Simulation summary

formula, symmetry, case, functional, remark, ionization potential (IP) [eV]
AsBi₂SbSeTe₅, #6, "nanosheet, 2 layers", HSE06@PBE, doubtful, 4.98
ε-InSe, P-6m2, "sheet, 3 layers", DFT (LDA), -, 5.70